crystal; space group; case; method; remark; result
Ge1 H2 Mg2 O5; Imm2; -; TPSS; -; orientationally averaged effective hole mass (harmonic average) 5.927 m₀
In2 O7 Sn2; C2/m; at 6 GPa; rSCAN; -; orientationally averaged effective hole mass (harmonic average) 2.211 m₀
ZrSi2O6; C222; on the lattice of GeSi2O6; LDA; -; orientationally averaged effective hole mass (harmonic average) 2.196 m₀
Hf1 O3 Sn1; R-3; +1.5% biaxial strain in the (0001) plane; LDA; -; "orientationally averaged effective hole mass (harmonic average) 0.639 m₀; strain energy Es 4.440 meV/atom; average in-plane stress (tensile positive) 2.977 GPa"
Ge2 Mg1 O7 Sn1; C2; -; mBJ; doubtful; orientationally averaged effective hole mass (harmonic average) 2.314 m₀
Be2 Cl1 N2 Sc1; P-6m2; -; r²SCAN; -; orientationally averaged effective hole mass (harmonic average) 0.906 m₀
Al4 Ga1 In1 N6; P3m1; +1.5% biaxial strain in the (0001) plane; GGA-PBE; -; orientationally averaged effective hole mass (harmonic average) 0.792 m₀
C2 Hf1 Si1; P3m1; -; GGA-PBE; -; "orientationally averaged effective hole mass (harmonic average) 1.076 m₀; polycrystalline shear modulus in the Voigt-Reuss-Hill approximation 51.24 GPa; Young's modulus E in the Hill approximation 139.5 GPa; elastic tensor component C11 292.5 GPa; elastic tensor component C12 89.80 GPa"
Al1 Ga1 In2 O6; Cm; -; GGA-PBEsol; doubtful; orientationally averaged effective hole mass (harmonic average) 0.776 m₀
Ca1 Cl2; P42/mnm; -; GGA-PBE; -; orientationally averaged effective hole mass (harmonic average) 2.286 m₀
C5 Si4 Sn1; R3m; -0.75% biaxial strain in the (10-10) plane; GGA-PBEsol; -; "orientationally averaged effective hole mass (harmonic average) 0.613 m₀; strain energy Es 2.011 meV/atom; average in-plane stress (tensile positive) -3.724 GPa"
Pb6 S5 Se1; P-3m1; -; GGA-PBE; doubtful; orientationally averaged effective hole mass (harmonic average) 0.143 m₀
Cd2 S1 Se1; Cm; -; GGA-PBE; -; orientationally averaged effective hole mass (harmonic average) 0.249 m₀
Hf1 O4 Zr1; Pmmn; at 1.5 GPa; GGA-PBE; doubtful; orientationally averaged effective hole mass (harmonic average) 1.173 m₀
La1 O6 Sc1 Y2; P3m1; -; revPBE; doubtful; orientationally averaged effective hole mass (harmonic average) 1.520 m₀
Cd3Zn2S3Se2; R3m; -; revTPSS; -; orientationally averaged effective hole mass (harmonic average) 0.289 m₀